ordered ZnSe₀.₇₅Te₀.₂₅ [R3m]
functional: DFT (LDA)
V/N: 23.2 A^3/atom

B₂C₂Mg [Pnnm], at p = 10 GPa
functional: DFT-PBEsol
V/N: 8.5 A^3/atom

BiBr₅IInK₂ [P1]
functional: DFT-PBEsol
V/N: 38.8 A^3/atom

Hg₃S₂Te [P3m1]
functional: PBEsol+D3(BJ)
V/N: 27.6 A^3/atom